DFT (PBEsol) gives tetragonal Yb2NbAsO8 (I-4m2) a mean electronic relative permittivity of 3.907, a long-wavelength refractive index (mean over directions) of 1.977 and a birefringence (extraordinary less ordinary index) of 0.180. DFT (PBEsol) gives monoclinic Cs2U2O6BrCl (Pm) a mean electronic relative permittivity of 3.753 and a long-wavelength refractive index (mean over directions) of 1.937. r2SCAN meta-GGA gives beta-Zn3As2O6 a mean electronic relative permittivity of 3.252 and a long-wavelength refractive index (mean over directions) of 1.803. Experimentally, Zn3As2O6 (reinerite, Pbam) has a refractive index of 1.79 (at 589 nm, middle principal value). DFT-LDA predicts that NaBeP (P-6m2) has a mean electronic relative permittivity of 7.176 and a long-wavelength refractive index (mean over directions) of 2.679. DFT-LDA gives rhombohedral CaUO4 (R-3m) a mean electronic relative permittivity of 6.236, a long-wavelength refractive index (mean over directions) of 2.497 and a birefringence (extraordinary less ordinary index) of -0.343. GAM gives trigonal Bi2STeCl2 (P3m1) (remark: doubtful) a mean electronic relative permittivity of 7.590 and a long-wavelength refractive index (mean over directions) of 2.755. DFT (PBEsol) predicts that antifluorite Li2S (Fm-3m) has a mean electronic relative permittivity of 3.976, a long-wavelength refractive index (mean over directions) of 1.994 and a birefringence (extraordinary less ordinary index) of 0.000. r2SCAN+D3(BJ) predicts that monoclinic At2BrCl5 (Cm) (remark: doubtful: it relaxed to a cell whose proportions differ from the given one's by over 8%) has a mean electronic relative permittivity of 4.502 and a long-wavelength refractive index (mean over directions) of 2.122. DFT (PBEsol) gives BeCd2SeTe2 (Imm2) (remark: doubtful) a mean electronic relative permittivity of 8.437 and a long-wavelength refractive index (mean over directions) of 2.905. DFT (PBEsol) gives cubic SiGeC4N8 (P-43m) a mean electronic relative permittivity of 2.527, a long-wavelength refractive index (mean over directions) of 1.590 and a birefringence (extraordinary less ordinary index) of 0.000. DFT (PBEsol) gives tetragonal Cs2YbBr4 (I4/mmm) a mean electronic relative permittivity of 2.932, a long-wavelength refractive index (mean over directions) of 1.712 and a birefringence (extraordinary less ordinary index) of -0.008. r2SCAN+D3(BJ) gives tetragonal AgHg2AlTe4 (I-42m) (remark: doubtful) a mean electronic relative permittivity of 10.52 and a long-wavelength refractive index (mean over directions) of 3.243.